formula & space group & theory & ion-clamped dielectric constant & real part of the refractive index & birefringence δ & sub-gap reflectivity R & clamped-ion polarisability [Å³ per formula unit] \\
\hline
lithium sodium tetraborate & Fdd2, No. 43 & hybrid DFT (HSE06) & 2.46 & 1.57 & 0.058 & 0.049 & 9.32 \\